Relaxed structures from a DFT study of In on Si's site near the interface of amorphous SiO2 on amorphous InGaZnO4 (model 2)

They can include metastable forms and reference structures, such as a clean host or a free molecule. Learned potentials proposed many of the starting structures, and made any amorphous part.

A periodic cell (Ga20In21O150Si34Zn20, net moment 1 μB), relaxed in r2SCAN:
245
Lattice="11 0 0 0 11 0 0 0 26.7144" pbc="T T T"
In 8.448 5.81 0.146
In 10.999 9.04 0.087
Zn 9.047 1.162 0.24
O 7.007 1.461 0.19
O 3.516 9.064 0.15
Zn 10.749 3.515 0.613
O 7.261 3.962 0.556
O 6.731 6.923 0.764
O 6.773 9.487 0.947
Zn 5.903 0.191 1
O 9.741 10.547 1.037
Ga 2.553 10.526 1.109
Zn 2.665 7.561 1.227
O 9.725 7.798 1.301
Zn 2.38 2.546 1.702
O 3.957 6.239 1.681
O 4.235 0.052 1.808
O 9.561 2.414 1.802
O 1.438 9.182 1.816
O 1.039 4.062 2.022
O 9.1 5.316 2.13
O 1.643 0.855 2.177
In 8.472 9.222 2.286
Zn 10.7 6.568 2.394
Zn 10.587 0.733 2.452
In 7.895 3.421 2.591
In 5.722 6.641 2.59
O 3.558 3.322 2.944
O 1.492 6.835 2.933
In 2.831 5.231 3.171
O 6.612 1.987 3.388
O 7.473 7.626 3.469
Ga 4.569 10.252 3.469
O 6.75 5.051 3.648
Ga 1.627 8.585 3.64
O 8.938 10.825 3.565
O 3.528 8.754 3.711
In 0.046 3.596 3.784
O 6.37 10.173 3.775
Ga 8.485 5.965 3.865
Zn 4.816 2.385 4.016
Zn 1.924 0.84 4.288
O 0.148 1.624 4.253
O 9.135 4.043 4.419
O 4.431 6.242 4.404
O 10.065 6.723 4.44
O 3.873 0.613 4.508
Ga 7.345 0.654 4.466
O 0.891 10.005 4.619
Zn 10.088 0.063 5.15
O 1.533 4.63 5.064
Zn 6.881 8.652 5.128
Ga 5.713 5.122 5.331
Ga 3.714 7.696 5.449
O 1.789 7.77 5.541
O 4.553 3.624 5.592
O 8.653 1.311 5.688
O 5.027 8.992 5.967
Ga 2.75 3.605 6.119
In 0.236 6.306 6.136
O 6.635 6.706 6.116
O 8.321 9.55 6.082
O 6.201 0.951 6.237
O 2.33 1.791 6.246
In 9.03 3.249 6.436
O 7.018 4.196 6.417
In 4.324 0.048 6.521
Ga 1.088 9.459 6.462
O 10.976 10.962 6.917
O 3.975 6.634 7.012
O 9.521 5.297 7.112
Zn 7.867 0.374 7.323
Zn 6.138 2.672 7.301
Ga 7.707 5.77 7.33
O 2.684 9.89 7.251
Ga 0.877 1.482 7.404
O 10.883 3.02 7.419
O 10.868 8.3 7.43
Zn 5.555 7.713 7.497
Ga 9.048 8.811 7.565
O 2.809 4.076 7.886
O 8.001 2.265 8.15
O 1.057 6.059 8.169
Ga 2.965 5.922 8.349
O 8.184 7.384 8.331
O 4.426 0.632 8.586
Zn 0.027 4.466 8.733
O 8.379 10.105 8.77
Zn 3.358 2.465 8.851
O 5.397 3.036 9.044
O 5.411 8.756 9.021
O 1.664 1.43 9.07
O 7.132 5.251 9.082
Ga 0.657 7.803 9.216
In 3.528 9.71 9.161
O 2.57 7.719 9.484
O 4.146 5.705 9.806
Ga 8.679 6.172 9.809
Ga 8.552 2.686 9.855
Ga 5.642 4.61 9.995
O 0.503 9.579 9.984
Zn 9.825 10.58 10.028
O 9.955 1.514 10.106
O 9.448 4.381 10.114
O 10.302 7.073 10.211
In 7.032 8.977 10.27
In 5.236 1.328 10.54
Ga 0.676 2.005 10.496
O 3.638 2.655 10.823
O 0.991 3.842 10.761
O 3.481 10.613 11.027
Ga 3.668 7.044 11.092
O 7.845 7.17 11.131
O 7.335 2.16 11.157
O 6.099 10.592 11.312
O 8.733 9.777 11.518
Ga 2.669 3.929 11.64
In 1.535 10.143 11.702
O 5.874 4.657 11.828
O 5.256 7.813 11.823
Zn 10.448 4.664 11.895
O 0.9 1.137 12.081
O 2.966 5.679 12.232
In 9.612 7.97 12.243
O 2.656 8.255 12.172
In 7.604 0.384 12.509
O 10.8 6.33 12.747
In 6.665 6.41 12.726
In 4.345 9.576 12.703
Zn 6.936 3.35 12.887
O 8.318 4.973 13.123
Zn 1.482 7.033 13.143
O 0.271 9.03 13.244
O 5.993 1.712 13.39
O 2.525 3.418 13.398
O 10.361 3.562 13.613
O 2.418 10.424 13.715
O 9.018 0.914 13.817
O 8.085 7.666 13.776
In 0.865 2.115 13.909
O 5.488 10.363 14.158
In 3.476 5.021 14.263
Si 9.092 4.258 14.404
O 5.296 6.162 14.424
Si 1.105 9.831 14.419
Si 5.412 0.894 14.711
O 0.164 0.071 14.888
O 7.87 3.31 14.879
O 3.909 1.476 15.04
O 2.168 6.482 15.016
Si 9.507 0.132 15.138
O 8.751 9.702 15.161
Si 8.143 8.231 15.293
O 4.035 8.176 15.631
O 1.558 2.585 15.741
O 9.625 5.048 15.741
Si 5.301 7.164 15.739
O 1.43 8.897 15.687
O 6.633 8.031 15.878
Si 2.503 7.741 16.007
O 6.23 1.014 16.066
Si 3.086 2.366 16.089
O 3.902 3.894 16.175
O 9.12 7.479 16.325
O 9.378 0.875 16.516
In 7.8 2.118 16.598
Si 9.333 6.035 17.006
O 5.013 6.15 16.975
Si 4.751 4.62 17.42
O 3.136 1.818 17.595
O 2.434 7.479 17.581
O 6.143 3.85 17.653
O 8.014 5.63 17.87
O 10.523 6.186 18.097
O 8.499 3.042 18.252
O 0.747 0.685 18.385
Si 7.508 4.233 18.543
Si 2.008 1.685 18.738
O 3.938 4.577 18.797
O 1.395 3.113 19.19
Si 2.524 7.851 19.151
O 9.851 9.712 19.264
O 2.948 9.376 19.466
Si 10.841 10.993 19.546
Si 10.801 6.489 19.674
O 3.655 6.952 19.836
O 1.115 7.42 19.796
O 2.886 1.016 19.931
O 7.15 4.372 20.1
Si 3.765 5.397 20.197
O 9.923 1.084 20.337
O 10.985 5.04 20.402
O 9.661 7.372 20.437
Si 2.54 10.552 20.518
Si 1.16 3.927 20.568
Si 9.274 8.938 20.613
O 0.943 10.464 20.634
O 2.492 4.765 20.939
O 7.684 9.001 20.984
O 5.001 5.339 21.19
Si 6.401 4.637 21.496
O 0.936 2.82 21.732
Si 9.389 0.552 21.777
O 9.804 9.936 21.844
O 7.764 0.513 21.861
O 3.19 10.471 21.972
Si 7.231 9.997 22.215
O 6.019 3.264 22.274
O 5.641 9.863 22.31
O 7.279 5.635 22.377
O 10.026 1.476 22.937
Si 4.405 10.625 23.004
Si 0.441 2.246 23.15
O 4.904 1.126 23.336
O 9.588 5.007 23.428
O 8.895 7.452 23.448
Si 5.374 2.641 23.602
Si 8.272 5.955 23.595
O 7.821 9.755 23.718
O 1.383 1.223 24.014
O 4.017 3.384 24.168
O 0.451 3.477 24.185
O 0.938 6.007 24.276
Si 8.879 8.743 24.421
O 3.913 9.956 24.386
Si 10.774 4.893 24.494
O 6.502 2.808 24.773
O 3.204 7.389 24.793
O 10.3 9.296 24.885
O 7.583 5.709 25.007
Si 2.059 6.391 25.378
Si 4 8.687 25.373
O 5.577 8.328 25.476
Si 1.223 1.282 25.64
Si 3.497 3.544 25.691
O 8.166 8.27 25.829
O 2.782 4.981 25.884
O 10.257 4.904 26.056
O 10.804 1.839 26.2
O 2.401 2.386 26.226
O 1.552 10.834 26.272
Si 6.393 2.92 26.389
O 1.303 7.157 26.589
Si 6.736 8.269 26.569
O 4.782 3.196 26.665

A periodic cell (Ga20In21O150Si34Zn20, charge -1), relaxed in r2SCAN:
245
Lattice="11 0 0 0 11 0 0 0 26.7144" pbc="T T T"
In 0.018 9.035 0.086
O 3.525 9.059 0.15
Zn 9.066 1.151 0.248
O 7.028 1.467 0.188
In 8.473 5.836 0.171
Zn 10.754 3.51 0.627
O 7.277 3.975 0.559
O 6.744 6.946 0.771
O 6.793 9.512 0.951
O 9.769 10.533 1.022
Zn 5.948 0.234 1.093
Ga 2.566 10.523 1.114
Zn 2.68 7.556 1.238
O 9.733 7.774 1.283
Zn 2.378 2.538 1.727
O 3.975 6.236 1.684
O 4.247 0.043 1.819
O 9.563 2.405 1.8
O 1.453 9.173 1.814
O 1.043 4.055 2.033
O 9.114 5.31 2.141
O 1.647 0.845 2.169
In 8.493 9.217 2.285
Zn 10.71 6.566 2.41
Zn 10.582 0.716 2.471
In 7.903 3.417 2.599
In 5.734 6.645 2.601
O 3.596 3.331 2.909
O 1.507 6.828 2.931
In 2.851 5.226 3.184
O 6.607 1.959 3.343
O 7.49 7.622 3.473
Ga 4.572 10.246 3.486
Ga 1.645 8.576 3.647
O 8.939 10.809 3.554
O 6.758 5.046 3.651
O 3.546 8.739 3.705
In 0.056 3.597 3.805
O 6.374 10.175 3.775
Ga 8.495 5.957 3.882
Zn 4.822 2.379 4.016
O 0.162 1.622 4.247
Zn 1.925 0.822 4.299
O 9.14 4.048 4.423
O 4.443 6.244 4.407
O 10.08 6.722 4.44
O 3.873 0.615 4.508
Ga 7.361 0.656 4.465
O 0.926 10 4.617
O 1.548 4.624 5.063
Zn 6.893 8.661 5.131
Zn 10.083 0.079 5.164
Ga 5.717 5.117 5.342
Ga 3.726 7.695 5.46
O 1.802 7.758 5.542
O 4.544 3.63 5.566
O 8.644 1.346 5.667
O 5.037 8.993 5.965
Ga 2.755 3.597 6.133
O 6.649 6.706 6.109
O 8.326 9.562 6.092
O 6.196 0.953 6.239
In 0.242 6.31 6.15
O 2.34 1.783 6.262
O 7.014 4.193 6.428
In 4.325 0.06 6.529
In 9.04 3.245 6.452
Ga 1.096 9.465 6.464
O 10.989 10.956 6.929
O 3.997 6.631 7.016
O 9.525 5.298 7.103
O 2.7 9.872 7.248
Zn 7.884 0.385 7.313
Zn 6.171 2.656 7.333
Ga 7.714 5.769 7.333
Ga 0.883 1.474 7.423
O 10.912 3.031 7.417
O 10.876 8.296 7.425
Zn 5.576 7.718 7.498
Ga 9.057 8.819 7.572
O 2.825 4.083 7.893
O 8.051 2.26 8.161
O 1.069 6.057 8.173
O 8.191 7.387 8.326
Ga 2.98 5.926 8.354
O 4.431 0.623 8.59
Zn 0.058 4.455 8.758
O 8.392 10.109 8.779
Zn 3.357 2.468 8.867
O 5.427 8.75 9.03
O 1.663 1.419 9.088
O 5.42 3.028 9.061
O 7.151 5.253 9.085
Ga 0.666 7.803 9.219
In 3.543 9.707 9.163
O 2.58 7.718 9.487
O 4.168 5.715 9.804
Ga 8.697 6.176 9.806
Ga 8.573 2.687 9.865
Ga 5.654 4.603 9.988
O 0.513 9.576 9.99
Zn 9.836 10.577 10.039
O 9.968 1.51 10.144
O 9.468 4.384 10.123
O 10.315 7.07 10.207
In 7.045 8.979 10.284
In 5.25 1.34 10.525
Ga 0.693 2 10.52
O 3.632 2.63 10.846
O 1.004 3.84 10.776
O 3.491 10.602 11.03
Ga 3.687 7.043 11.097
O 7.861 7.166 11.134
O 7.356 2.161 11.169
O 6.113 10.606 11.316
O 8.745 9.769 11.535
Ga 2.687 3.913 11.657
In 1.552 10.137 11.708
O 5.871 4.662 11.824
O 5.276 7.816 11.829
Zn 10.475 4.693 11.91
O 0.92 1.131 12.104
O 2.984 5.672 12.231
In 9.636 7.95 12.25
O 2.675 8.248 12.183
In 7.627 0.391 12.515
In 6.679 6.402 12.724
In 4.364 9.584 12.703
O 10.787 6.325 12.821
Zn 6.945 3.353 12.871
O 8.294 4.943 13.147
Zn 1.484 7.019 13.123
O 0.284 9.051 13.243
O 6.041 1.716 13.427
O 2.525 3.43 13.423
O 10.359 3.55 13.618
O 2.444 10.419 13.729
O 8.091 7.65 13.786
O 9.027 0.907 13.851
In 0.87 2.122 13.925
O 5.504 10.357 14.17
In 3.491 5.032 14.26
Si 9.099 4.247 14.419
O 5.307 6.17 14.431
Si 1.126 9.832 14.423
Si 5.442 0.885 14.728
O 0.187 0.07 14.906
O 7.901 3.307 14.946
O 3.939 1.479 15.047
O 2.186 6.477 15.03
Si 9.53 0.113 15.157
O 8.785 9.679 15.163
Si 8.155 8.218 15.298
O 9.663 5.051 15.743
Si 5.316 7.169 15.746
O 4.048 8.179 15.653
O 1.44 8.893 15.693
O 1.576 2.564 15.763
O 6.646 8.037 15.891
Si 2.514 7.738 16.01
O 6.24 0.99 16.099
Si 3.11 2.367 16.09
O 3.921 3.898 16.18
O 9.118 7.471 16.348
O 9.396 0.825 16.553
In 7.827 2.083 16.613
Si 9.355 6.023 17.009
O 5.04 6.151 16.985
Si 4.767 4.622 17.424
O 3.171 1.828 17.604
O 2.445 7.479 17.59
O 6.149 3.845 17.684
O 8.049 5.596 17.883
O 10.546 6.187 18.102
O 8.495 2.998 18.289
O 0.776 0.69 18.384
Si 7.524 4.209 18.557
Si 2.035 1.694 18.735
O 3.94 4.59 18.796
O 1.415 3.117 19.194
Si 2.539 7.855 19.155
O 9.876 9.715 19.262
Si 10.864 -0.001 19.539
O 2.965 9.382 19.467
Si 10.819 6.492 19.676
O 1.131 7.426 19.807
O 2.907 1.024 19.935
O 3.668 6.961 19.85
O 7.181 4.372 20.119
Si 3.78 5.402 20.198
O 9.944 1.089 20.33
O 0.005 5.044 20.408
O 9.677 7.377 20.438
Si 2.56 10.56 20.517
Si 1.179 3.93 20.572
Si 9.294 8.943 20.609
O 0.962 10.473 20.634
O 2.51 4.769 20.947
O 7.703 9.008 20.98
O 5.021 5.34 21.184
Si 6.416 4.633 21.505
O 0.955 2.821 21.734
O 7.782 0.52 21.848
Si 9.407 0.558 21.769
O 9.823 9.942 21.838
O 3.212 10.477 21.97
Si 7.252 10.004 22.212
O 6.023 3.257 22.274
O 5.662 9.865 22.309
O 7.28 5.625 22.404
O 10.039 1.482 22.931
Si 4.424 10.623 23.008
Si 0.456 2.248 23.153
O 4.927 1.121 23.348
O 9.602 5.021 23.437
O 8.888 7.461 23.444
Si 5.391 2.639 23.611
Si 8.282 5.96 23.612
O 7.848 9.774 23.712
O 1.395 1.225 24.014
O 4.031 3.38 24.172
O 0.459 3.481 24.182
O 0.958 6.004 24.279
Si 8.893 8.75 24.422
O 3.921 9.947 24.379
Si 10.788 4.897 24.504
O 6.524 2.817 24.773
O 3.228 7.382 24.792
O 10.325 9.277 24.875
O 7.609 5.722 25.03
Si 2.081 6.388 25.381
Si 4.015 8.685 25.377
O 5.595 8.34 25.478
Si 1.24 1.281 25.644
Si 3.514 3.538 25.698
O 8.175 8.296 25.829
O 2.802 4.977 25.885
O 10.274 4.904 26.063
O 10.821 1.841 26.197
O 2.417 2.384 26.222
O 1.575 10.831 26.265
Si 6.417 2.926 26.394
O 1.324 7.155 26.587
Si 6.749 8.294 26.579
O 4.803 3.193 26.663

A periodic cell (Ga20In21O150Si34Zn20, charge -1), relaxed in HSE06:
245
Lattice="11 0 0 0 11 0 0 0 26.7144" pbc="T T T"
O 6.972 1.431 0.15
In 8.403 5.742 0.133
In -0.001 9.048 0.091
O 3.517 9.078 0.114
Zn 9.036 1.15 0.211
O 7.241 3.925 0.549
Zn 10.725 3.512 0.625
O 6.744 6.91 0.759
O 6.786 9.464 0.944
Zn 5.894 0.152 0.987
O 9.752 10.553 1.005
Ga 2.547 10.545 1.099
Zn 2.682 7.578 1.213
O 9.756 7.835 1.327
Zn 2.348 2.575 1.727
O 3.981 6.273 1.7
O 4.231 0.033 1.806
O 9.506 2.399 1.752
O 1.461 9.187 1.798
O 0.994 4.067 2.04
O 9.08 5.322 2.1
O 1.642 0.868 2.154
In 8.494 9.234 2.277
Zn 10.559 0.75 2.444
Zn 10.71 6.566 2.383
In 7.899 3.416 2.604
In 5.742 6.657 2.6
O 3.556 3.366 2.923
O 1.51 6.846 2.922
In 2.861 5.268 3.191
O 6.601 2.004 3.384
O 7.479 7.635 3.463
Ga 4.557 10.272 3.483
O 8.916 10.815 3.545
O 6.757 5.065 3.643
Ga 1.646 8.594 3.633
O 3.536 8.766 3.718
In 0.075 3.624 3.839
Ga 8.49 5.969 3.842
O 6.351 10.193 3.782
Zn 4.798 2.406 4.015
O 0.143 1.643 4.213
Zn 1.906 0.832 4.292
O 9.142 4.048 4.39
O 4.443 6.269 4.406
O 10.078 6.697 4.42
O 3.861 0.63 4.515
Ga 7.346 0.666 4.456
O 0.92 10.01 4.604
Zn 10.074 0.101 5.146
O 1.546 4.655 5.064
Zn 6.883 8.678 5.128
Ga 5.72 5.137 5.331
Ga 3.714 7.715 5.459
O 1.787 7.78 5.532
O 4.538 3.667 5.562
O 8.624 1.348 5.658
O 5.029 9.002 5.972
Ga 2.754 3.631 6.133
In 0.233 6.347 6.134
O 6.631 6.705 6.118
O 8.31 9.567 6.104
O 6.18 0.957 6.248
O 2.312 1.829 6.241
In 9.011 3.244 6.419
O 7.021 4.201 6.409
In 4.328 0.055 6.527
Ga 1.092 9.488 6.454
O 10.997 10.98 6.903
O 3.957 6.666 7.019
O 9.522 5.3 7.076
O 2.696 9.889 7.245
Zn 7.872 0.385 7.308
Zn 6.168 2.67 7.317
Ga 7.714 5.773 7.322
Ga 0.871 1.504 7.406
O 10.869 3.034 7.381
O 10.866 8.325 7.42
Zn 5.554 7.718 7.501
Ga 9.043 8.826 7.58
O 2.814 4.116 7.886
O 8.041 2.268 8.153
O 1.035 6.075 8.151
O 8.194 7.38 8.309
Ga 2.943 5.957 8.355
O 4.41 0.624 8.585
Zn 10.95 4.502 8.671
O 8.371 10.102 8.789
Zn 3.323 2.503 8.879
O 5.396 3.052 9.034
O 5.419 8.752 9.037
O 1.631 1.466 9.075
O 7.134 5.269 9.066
Ga 0.634 7.823 9.218
In 3.54 9.698 9.153
O 2.541 7.727 9.482
O 4.146 5.745 9.794
Ga 8.666 6.192 9.807
Ga 8.559 2.686 9.857
Ga 5.628 4.63 9.956
O 0.469 9.582 10.01
O 9.446 4.391 10.11
Zn 9.791 10.581 10.072
O 9.946 1.515 10.16
O 10.279 7.089 10.194
In 7.015 8.992 10.301
In 5.258 1.357 10.463
Ga 0.67 2.001 10.528
O 0.999 3.816 10.837
O 3.656 2.639 10.85
O 3.454 10.564 11.015
O 7.328 2.152 11.146
Ga 3.667 7.034 11.117
O 7.828 7.17 11.138
O 6.085 10.636 11.29
O 8.691 9.762 11.557
Ga 2.683 3.887 11.684
In 1.532 10.124 11.703
O 5.872 4.691 11.781
O 5.251 7.822 11.848
Zn 10.482 4.672 11.917
O 0.917 1.12 12.105
O 2.978 5.651 12.242
O 2.651 8.232 12.184
In 9.603 7.951 12.25
In 7.561 0.384 12.543
In 6.654 6.396 12.73
In 4.329 9.587 12.692
Zn 6.922 3.363 12.811
O 10.75 6.329 12.788
Zn 1.445 7.018 13.129
O 8.211 4.865 13.235
O 0.278 9.034 13.238
O 6.073 1.763 13.482
O 2.53 3.421 13.451
O 10.338 3.527 13.618
O 2.434 10.402 13.72
O 8.082 7.591 13.793
O 8.974 0.86 13.869
In 0.864 2.122 13.918
O 5.508 10.396 14.102
In 3.457 5.04 14.279
O 5.272 6.164 14.428
Si 1.113 9.825 14.411
Si 9.094 4.196 14.474
Si 5.45 0.894 14.74
O 0.168 0.063 14.872
O 2.162 6.487 15.031
Si 9.516 0.06 15.148
O 3.951 1.486 15.062
O 7.986 3.25 15.112
O 8.81 9.608 15.124
Si 8.138 8.176 15.297
O 4.029 8.176 15.649
O 9.725 5.073 15.72
Si 5.292 7.163 15.738
O 1.427 8.9 15.689
O 1.571 2.529 15.757
O 6.614 8.042 15.861
Si 2.497 7.745 16.009
O 6.231 0.922 16.12
Si 3.104 2.366 16.094
O 3.891 3.906 16.188
O 9.05 7.435 16.387
O 9.385 0.706 16.573
In 7.83 1.962 16.683
Si 9.368 5.988 17.007
O 5.033 6.148 16.977
Si 4.75 4.625 17.428
O 3.165 1.837 17.609
O 2.434 7.486 17.585
O 6.116 3.837 17.691
O 8.098 5.478 17.874
O 10.555 6.198 18.094
O 0.779 0.697 18.387
O 8.391 2.864 18.388
Si 7.493 4.141 18.568
Si 2.034 1.698 18.741
O 3.923 4.613 18.798
Si 2.534 7.863 19.147
O 1.414 3.119 19.2
O 9.878 9.724 19.25
O 2.962 9.389 19.447
Si 10.868 0 19.534
Si 10.82 6.501 19.665
O 3.663 6.976 19.848
O 1.131 7.431 19.801
O 2.906 1.024 19.935
O 7.144 4.387 20.114
Si 3.766 5.419 20.199
O 9.953 1.089 20.324
O -0.001 5.053 20.394
O 9.682 7.389 20.423
Si 2.56 10.557 20.504
Si 1.172 3.942 20.568
Si 9.297 8.951 20.591
O 0.965 10.467 20.623
O 2.496 4.787 20.944
O 7.709 9.015 20.959
O 4.996 5.353 21.195
Si 6.391 4.644 21.498
O 0.943 2.843 21.733
O 7.789 0.52 21.838
Si 9.41 0.56 21.756
O 9.821 9.947 21.822
O 3.219 10.456 21.951
Si 7.265 10.004 22.195
O 6.005 3.27 22.267
O 5.676 9.874 22.286
O 7.266 5.637 22.381
O 10.035 1.486 22.916
Si 4.433 10.618 22.979
Si 0.442 2.262 23.143
O 4.909 1.123 23.314
O 9.58 5.021 23.43
O 8.88 7.453 23.437
Si 5.366 2.638 23.59
Si 8.263 5.96 23.591
O 7.853 9.765 23.697
O 1.382 1.243 24.004
O 4.008 3.373 24.151
O 0.433 3.489 24.174
O 0.935 6.006 24.275
Si 8.887 8.738 24.416
O 3.953 9.94 24.354
Si 10.764 4.902 24.496
O 6.491 2.805 24.758
O 3.208 7.393 24.763
O 10.312 9.261 24.882
O 7.569 5.713 24.994
Si 2.067 6.399 25.36
Si 4.012 8.681 25.354
O 5.582 8.307 25.481
Si 1.223 1.303 25.631
Si 3.493 3.548 25.672
O 8.166 8.274 25.814
O 2.804 4.995 25.855
O 10.24 4.907 26.049
O 10.804 1.852 26.179
O 2.388 2.414 26.207
O 1.567 10.859 26.252
Si 6.374 2.893 26.375
O 4.771 3.189 26.641
O 1.324 7.163 26.571
Si 6.748 8.252 26.566

A periodic cell (Ga20In21O150Si34Zn20, net moment 1 μB), relaxed in HSE06:
245
Lattice="11 0 0 0 11 0 0 0 26.7144" pbc="T T T"
O 6.979 1.431 0.142
In 8.4 5.732 0.104
In 0.007 9.059 0.081
O 3.53 9.08 0.113
Zn 9.042 1.16 0.2
O 7.248 3.924 0.537
Zn 10.737 3.519 0.607
O 6.752 6.902 0.75
Zn 5.893 0.14 0.948
O 6.793 9.458 0.936
O 9.757 10.565 0.999
Ga 2.557 10.551 1.086
Zn 2.686 7.584 1.203
O 9.772 7.854 1.326
O 9.523 2.411 1.747
Zn 2.362 2.587 1.708
O 3.986 6.282 1.7
O 4.239 0.042 1.791
O 1.471 9.195 1.791
O 1.007 4.082 2.022
O 1.65 0.879 2.14
O 9.085 5.334 2.083
In 8.506 9.242 2.265
Zn 10.571 0.759 2.426
Zn 10.722 6.569 2.359
In 7.908 3.427 2.588
In 5.748 6.67 2.589
O 3.542 3.368 2.945
O 1.512 6.854 2.927
In 2.864 5.279 3.18
O 6.612 2.022 3.381
O 7.48 7.649 3.46
Ga 4.562 10.281 3.466
O 8.922 10.816 3.545
O 6.764 5.079 3.634
Ga 1.649 8.607 3.621
O 3.539 8.776 3.722
In 0.081 3.631 3.812
Ga 8.497 5.985 3.818
O 6.352 10.2 3.782
Zn 4.81 2.414 4.006
O 0.156 1.655 4.21
Zn 1.915 0.837 4.254
Ga 7.355 0.672 4.432
O 9.154 4.059 4.378
O 4.444 6.276 4.412
O 10.077 6.715 4.412
O 3.862 0.641 4.496
O 0.926 10.02 4.598
Zn 10.089 0.127 5.131
O 1.545 4.661 5.065
Zn 6.881 8.693 5.122
Ga 5.734 5.151 5.314
Ga 3.715 7.727 5.455
O 1.785 7.794 5.536
O 4.562 3.67 5.576
O 8.619 1.349 5.65
O 5.024 9.016 5.979
Ga 2.766 3.637 6.117
In 0.248 6.355 6.104
O 6.63 6.724 6.123
O 8.276 9.593 6.143
O 6.166 0.971 6.238
O 2.337 1.832 6.25
In 9.01 3.243 6.393
O 7.044 4.223 6.393
Ga 1.09 9.496 6.445
In 4.313 0.07 6.505
O 10.992 10.986 6.897
O 3.945 6.698 7.036
O 9.542 5.304 7.073
O 2.687 9.909 7.249
Zn 7.847 0.387 7.293
Zn 6.15 2.694 7.259
Ga 7.732 5.793 7.301
Ga 0.879 1.504 7.389
O 10.856 3.02 7.376
O 10.864 8.346 7.437
Zn 5.554 7.74 7.497
Ga 9.046 8.853 7.596
O 2.804 4.125 7.874
O 8.024 2.271 8.146
O 1.03 6.101 8.154
Ga 2.928 5.959 8.346
O 8.222 7.385 8.309
O 4.417 0.623 8.578
Zn 10.911 4.53 8.597
O 8.349 10.104 8.831
Zn 3.316 2.514 8.864
O 5.393 3.077 8.989
O 7.134 5.292 9.045
O 1.637 1.46 9.066
O 5.41 8.747 9.056
In 3.538 9.707 9.143
Ga 0.614 7.83 9.22
O 2.521 7.758 9.528
Ga 8.557 2.698 9.838
O 4.105 5.749 9.808
Ga 8.656 6.211 9.801
Ga 5.611 4.666 9.889
O 9.442 4.405 10.11
O 0.403 9.57 10.053
Zn 9.759 10.615 10.101
O 9.941 1.54 10.167
O 10.287 7.067 10.231
In 6.998 9.023 10.314
In 5.292 1.363 10.388
Ga 0.673 2.016 10.499
O 3.699 2.641 10.84
O 1.056 3.82 10.813
O 3.429 10.562 11.013
O 7.322 2.131 11.141
Ga 3.624 7.072 11.121
O 7.817 7.189 11.143
O 6.057 10.659 11.321
O 8.664 9.814 11.64
Ga 2.742 3.913 11.652
O 5.893 4.735 11.718
In 1.516 10.12 11.7
Zn 10.601 4.741 11.813
O 5.223 7.848 11.858
O 0.877 1.115 12.076
O 2.957 5.677 12.247
In 9.593 7.968 12.242
O 2.641 8.261 12.247
In 7.516 0.382 12.621
Zn 6.837 3.357 12.686
In 6.596 6.413 12.72
In 4.318 9.631 12.694
O 10.71 6.329 12.827
Zn 1.405 7.055 13.164
O 0.261 9.04 13.256
O 2.601 3.414 13.421
O 10.43 3.566 13.517
O 6.149 1.833 13.608
O 8.02 4.638 13.565
O 2.372 10.493 13.734
O 8.08 7.468 13.773
In 0.953 2.117 13.858
O 8.821 0.97 14.11
O 5.529 10.455 14.096
In 3.415 5.064 14.289
O 5.239 6.163 14.426
Si 1.075 9.858 14.425
Si 9.235 4.093 14.485
Si 5.455 0.93 14.792
O 0.08 0.063 14.897
O 8.769 9.558 14.933
O 2.131 6.512 15.047
O 3.953 1.506 15.076
Si 8.131 8.119 15.245
Si 9.462 10.988 15.25
O 8.702 2.789 15.371
O 1.559 2.538 15.722
Si 5.278 7.158 15.739
O 4.025 8.185 15.655
O 1.429 8.937 15.694
O 9.692 5.007 15.761
O 6.618 8.02 15.835
Si 2.486 7.772 16.019
Si 3.086 2.379 16.101
O 6.186 0.926 16.204
O 3.859 3.919 16.205
O 9.082 7.425 16.335
O 9.266 0.332 16.773
In 7.811 1.682 17.008
Si 9.371 5.996 17.015
O 5.024 6.147 16.982
Si 4.757 4.618 17.427
O 3.135 1.821 17.599
O 6.149 3.829 17.595
O 2.416 7.505 17.589
O 8.088 5.5 17.863
O 10.55 6.21 18.097
O 0.767 0.671 18.389
O 8.398 2.898 18.446
Si 7.465 4.172 18.55
Si 2.02 1.675 18.747
O 4.004 4.571 18.834
O 1.404 3.103 19.185
Si 2.535 7.853 19.158
O 9.887 9.679 19.268
O 2.967 9.373 19.47
Si 10.866 10.964 19.543
Si 10.821 6.488 19.68
O 3.675 6.951 19.814
O 1.138 7.408 19.817
O 2.905 1.008 19.93
O 7.036 4.426 20.064
Si 3.774 5.407 20.215
O 9.934 1.056 20.31
O 10.984 5.027 20.378
O 9.682 7.362 20.445
Si 2.562 10.547 20.52
Si 1.163 3.924 20.557
Si 9.299 8.925 20.617
O 0.967 10.456 20.635
O 2.481 4.779 20.917
O 7.708 8.996 20.968
O 4.958 5.37 21.269
Si 6.369 4.662 21.503
O 0.944 2.821 21.716
O 7.784 0.503 21.831
Si 9.405 0.544 21.758
O 9.823 9.932 21.835
O 3.216 10.461 21.966
Si 7.258 9.99 22.201
O 6.021 3.272 22.258
O 7.297 5.641 22.34
O 5.669 9.863 22.28
O 10.033 1.482 22.905
Si 4.439 10.62 22.985
Si 0.442 2.255 23.135
O 4.926 1.124 23.3
O 9.596 5.028 23.408
O 8.889 7.459 23.423
Si 5.377 2.639 23.582
Si 8.276 5.963 23.567
O 7.846 9.76 23.702
O 1.383 1.239 23.995
O 4.018 3.372 24.14
O 0.44 3.489 24.156
O 0.946 6.007 24.265
Si 8.892 8.737 24.412
O 3.966 9.952 24.365
Si 10.775 4.905 24.479
O 6.5 2.805 24.75
O 3.213 7.4 24.757
O 10.313 9.271 24.876
O 7.569 5.705 24.962
Si 2.075 6.402 25.353
Si 4.021 8.682 25.352
O 5.59 8.302 25.474
Si 1.228 1.304 25.623
Si 3.5 3.55 25.66
O 2.814 4.998 25.846
O 8.177 8.256 25.809
O 10.243 4.908 26.031
O 10.81 1.857 26.17
O 2.394 2.416 26.197
O 1.57 10.859 26.245
Si 6.379 2.891 26.366
O 4.777 3.188 26.633
O 1.33 7.163 26.565
Si 6.756 8.245 26.558
